Calculated properties

Compound  Symmetry  Method  Volume [Å³/atom]
HfZrN  P3m1  DFT-r2SCAN  16
Sc2GeI2  R-3m  r2SCAN+D4  29